Simulation summary

MS0 run on MgPdF4(010) surface in Cmmm, orthorhombic, 13.3 Å thick layer (remark: doubtful: it includes the strain energy of another functional's geometry) finished: E_surf = 0.03 J/m2
DFT (LDA) run on Sr2Cu2ZnO2S2(100) surface in I4/mmm, tetragonal, 4.0 Å thick layer (remark: doubtful: it includes the strain energy of another functional's geometry) finished: E_surf = 0.92 J/m2
WC run on MoCo3 in Pmmn, (100) surface, 8.0 Å film (remark: doubtful: it includes the strain energy of another functional's geometry) finished: E_surf = 2.98 J/m2
hybrid DFT (HSE06) run on Sc2SnN(11-20) surface in P63/mmc, hexagonal, 8.2 Å thick layer (remark: doubtful: it includes the strain energy of another functional's geometry) finished: E_surf = 1.51 J/m2
PET-OMat-S (machine-learned potential) run on La4InGa2(10-11) surface in R-3m, rhombohedral, 8.9 Å thick layer finished: E_surf = 0.74 J/m2
SevenNet-l3i5 (machine-learned potential) run on Na5HCl4 in I4/mmm, (100) surface, 7.8 Å film finished: E_surf = 0.30 J/m2
MS0 run on ZnAs2(001) surface in P43212, tetragonal, 9.7 Å thick layer (remark: doubtful: it includes the strain energy of another functional's geometry) finished: E_surf = 0.41 J/m2
DFT (PBEsol) run on TiAgIn(100) surface in C2/m, monoclinic, 21.4 Å thick layer finished: E_surf = 1.35 J/m2
DFT (r2SCAN) run on LiGeBiTe3(11-20) surface in P3m1, trigonal, 8.5 Å thick layer finished: E_surf = 0.24 J/m2
r2SCAN+SOC run on CuBSSe(010) surface in Cc, monoclinic, 10.8 Å thick layer (remark: doubtful: it includes the strain energy of another functional's geometry) finished: E_surf = 0.36 J/m2
hybrid DFT (HSE06) run on Ti2In3(110) surface in P4/m, tetragonal, 9.5 Å thick layer (remark: doubtful: it includes the strain energy of another functional's geometry) finished: E_surf = 1.37 J/m2
HSE12 run on beta-SrHN(010) surface, 5.8 Å thick layer (remark: doubtful: it includes the strain energy of another functional's geometry) finished: E_surf = 0.90 J/m2
hybrid DFT (HSE06) run on Ba2SrFeO6(100) surface in I4/m, tetragonal, 5.9 Å thick layer (remark: doubtful: it includes the strain energy of another functional's geometry) finished: E_surf = 0.85 J/m2
DFT (LDA) run on V2WFe(110) surface in Fm-3m, cubic, 10.4 Å thick layer (remark: doubtful: it includes the strain energy of another functional's geometry) finished: E_surf = 3.50 J/m2
r2SCAN+rVV10 run on α-quartz SiO2(0001) surface, 9.1 Å thick layer (remark: doubtful: it includes the strain energy of another functional's geometry) finished: E_surf = 2.69 J/m2; vs experimental value: SiO2 (quartz, P3121): mean surface energy = 0.78 J/m² (powder)
hybrid DFT (HSE06) run on MgLaRu(10-10) surface in P-62m, hexagonal, 6.3 Å thick layer (remark: doubtful: it includes the strain energy of another functional's geometry) finished: E_surf = 0.80 J/m2